Calculated properties

WSr3S6 (space group C2/m) by PBEsol (remark: doubtful: the gap is so narrow that the bands may be inverted) → me* 0.35 m_0
CdAgCuSiSe2Te2 (space group P1) by r2SCAN → me* 0.10 m_0